- RbLiTlSb [No. 160]: DFT-PBEsol hole conductivity effective mass (directional harmonic mean) 0.386 m_e, Hill-averaged shear modulus G_H 9.60 GPa, polycrystalline Young's modulus (Hill) 24.46 GPa, single-crystal elastic constant C11 37.36 GPa, single-crystal elastic constant C12 14.47 GPa
- Na2HfSeO6 [No. 148]: DFT-PBEsol hole conductivity effective mass (directional harmonic mean) 2.758 m_e, Hill-averaged shear modulus G_H 88.39 GPa, polycrystalline Young's modulus (Hill) 222.6 GPa, single-crystal elastic constant C11 291.5 GPa, single-crystal elastic constant C12 89.22 GPa
- LiH2I [No. 59]: r2SCAN+D3(BJ) (remark: doubtful) hole conductivity effective mass (directional harmonic mean) 0.761 m_e
- ordered CdSi0.5Ge0.5P0.5As1.5 [No. 1]: MS0 hole conductivity effective mass (directional harmonic mean) 0.159 m_e
- BaZnPt2O6 [No. 38]: DFT-PBEsol hole conductivity effective mass (directional harmonic mean) 3.173 m_e
- NiCd3O4 [No. 47]: DFT-r2SCAN (remark: doubtful: the gap is so narrow that the bands may be inverted) hole conductivity effective mass (directional harmonic mean) 0.797 m_e
- Ca2SnSiAs4 [I-4]: DFT-PBEsol hole conductivity effective mass (directional harmonic mean) 0.266 m_e
- Mg2ZnCd3Se3Te3 [No. 8]: DFT-r2SCAN hole conductivity effective mass (directional harmonic mean) 0.296 m_e, frequency of the highest optical mode at Γ in the computed cell 242.4 cm⁻¹, MgCdSeTe–ZnCdSeTe mixing energy (R3m endmembers as reference) 0.366 meV/atom
- Ga3AlAsSb3 [Pmm2]: TPSS (remark: doubtful: the gap is so narrow that the bands may be inverted) hole conductivity effective mass (directional harmonic mean) 0.059 m_e
- ordered Mg0.5Cd0.5O [No. 15]: DFT-r2SCAN (remark: doubtful) hole conductivity effective mass (directional harmonic mean) 1.555 m_e
- ordered Sc0.2Al0.8N [No. 119]: DFT (LDA) hole conductivity effective mass (directional harmonic mean) 1.305 m_e
- RbAlC2O6 [No. 148]: DFT (LDA) (remark: doubtful) hole conductivity effective mass (directional harmonic mean) 3.483 m_e
- ScYO4 [No. 8]: DFT-PBEsol hole conductivity effective mass (directional harmonic mean) 1.827 m_e, Hill-averaged shear modulus G_H 73.30 GPa, polycrystalline Young's modulus (Hill) 192.3 GPa, Poisson's ratio (Voigt–Reuss–Hill average) 0.312, polycrystalline P-wave velocity 7.513 km s⁻¹
- CdIn4P4Se [No. 160]: AM05 hole conductivity effective mass (directional harmonic mean) 0.123 m_e
- InB3N4 [No. 215]: GFN1-xTB (tight binding) hole conductivity effective mass (directional harmonic mean) 1.077 m_e, Hill-averaged shear modulus G_H 123.6 GPa, polycrystalline Young's modulus (Hill) 318.2 GPa, single-crystal elastic constant C11 382.2 GPa, single-crystal elastic constant C12 182.7 GPa
- LuBiV2O8 [I-4]: DFT-HSE06 (remark: doubtful) hole conductivity effective mass (directional harmonic mean) 1.547 m_e